First-principles data

crystal, space group, theory, net magnetic moment μ [μB per atom]
ThZr2O6, "P-1, #2", r2SCAN meta-GGA, 0.00
Li4GeTeSe3, "Pmn21, #31", r2SCAN+rVV10, 0.00